[hybrid DFT (HSE06)] Rh2SrO4 (space group Pnma): calculated electronic band gap = 2.48 eV
[GW (G0W0@r²SCAN)] Sr4SeS3 (space group C2/m): calculated electronic band gap = 4.21 eV
[r²SCAN+rVV10] C10H10O4 (space group P2_1/c): calculated electronic band gap = 4.53 eV
[DFT (r2SCAN)] InSr8 (space group I4/mmm): calculated electronic band gap = 0.00 eV
[r²SCAN+rVV10] FeY2 (space group I4/mmm): calculated electronic band gap = 0.00 eV
[hybrid DFT (HSE06)] BaSm2Sc2O7 (space group P42/mnm) (remark: 4f levels left out): calculated electronic band gap = 5.17 eV
[hybrid DFT (HSE06)] Rb4Cl3F (space group Cmmm): calculated electronic band gap = 6.11 eV
[hybrid DFT (HSE06)] C7H6CuMo2N4O7 (space group P-1): calculated electronic band gap = 2.98 eV
[DFT (r2SCAN)] MgAg6 (space group R-3m): calculated electronic band gap = 0.00 eV
[hybrid DFT (HSE06)] NbRb3Te3Se (space group R3m): calculated electronic band gap = 1.85 eV
[r²SCAN+U] Fe2CuH2As2O10 (space group P-1): calculated electronic band gap = 1.76 eV
[r²SCAN+rVV10] V2TaSe4S2 (space group P3m1): calculated electronic band gap = 0.00 eV
[hybrid DFT (HSE06)] C17H18N2O2 (space group P-1): calculated electronic band gap = 3.39 eV
[hybrid DFT (HSE06)] NaH2PO4·2H2O (space group P212121): calculated electronic band gap = 7.24 eV
[hybrid DFT (HSE06)] Ba2SrTi2O7 (space group I4/mmm): calculated electronic band gap = 3.45 eV
[hybrid DFT (HSE06)] TlAu3Cs4 (space group Pmm2): calculated electronic band gap = 0.00 eV
[DFT (r2SCAN)] HfZrCTe (space group P-6m2): calculated electronic band gap = 0.00 eV
[DFT (r2SCAN)] YHTe (space group P-6m2): calculated electronic band gap = 1.92 eV
[hybrid DFT (HSE06)] Eu2CaAsCl3 (space group P4/mmm): calculated electronic band gap = 0.88 eV
[hybrid DFT (HSE06)] Ir2BaGe2 (space group Fddd): calculated electronic band gap = 0.00 eV
[hybrid DFT (HSE06)] Cu2GdLa3O8 (space group P4mm): calculated electronic band gap = 2.18 eV
[hybrid DFT (HSE06)] silver dichromate (Ag2Cr2O7) (space group C2/m): calculated electronic band gap = 1.99 eV
[hybrid DFT (HSE06)] Pt6PdRh2 (space group C2/m): calculated electronic band gap = 0.00 eV
[DFT (r2SCAN)] Cu3Na2RbAs2 (space group R-3m): calculated electronic band gap = 0.64 eV
[DFT (r2SCAN)] PdK2CsF6 (space group P2_1/c): calculated electronic band gap = 1.00 eV
[hybrid DFT (HSE06)] NpNaCs2Br6 (space group Fm-3m): calculated electronic band gap = 3.74 eV
[hybrid DFT (HSE06)] Sc5CuSe4 (space group I4/m): calculated electronic band gap = 0.00 eV
[hybrid DFT (HSE06)] β-lead orthovanadate: calculated electronic band gap = 4.14 eV
[hybrid DFT (HSE06)] cobalt(II,III) oxide (Co3O4) (space group Fd-3m): calculated electronic band gap = 3.39 eV
[hybrid DFT (HSE06)] ScNi2BiO6 (space group R3): calculated electronic band gap = 2.41 eV
[DFT (r2SCAN)] Be2UBa2P4 (space group C2/m): calculated electronic band gap = 0.00 eV
[DFT (r2SCAN)] AlAgNa2As2 (space group Ibam): calculated electronic band gap = 0.93 eV